| compound | case | method | remark | infrared intensity per cell for polarization perpendicular to the surface [km/mol] |
|---|---|---|---|---|
| otherwise H-terminated Si(110) | band of the Si-H stretch of SiH bonded to Ge and two Si (one mode per cell) at the reacting site before the step Si2H6(g) → Si2H5* + H* (at two bonded surface atoms (bare Ge and bare Ge)), 1.3 nm² surface cell | rev-vdW-DF2 | not checked against measurements | 10 |
| α-cristobalite SiO₂(101) with a single-silanol density of 4.9 nm⁻² | band of the Si-H stretch of SiH3 bonded to O (the lower in wavenumber of 2 such; one mode per cell) at the reacting site before the step O-SiH3* + H2O → O-SiH2(OH)* + H2 (earlier: SiH3(NiPr2) binds at O-H and loses NiPr2 as HNiPr2), 1.6 nm² surface cell | rev-vdW-DF2 | not checked against measurements | 0.3 |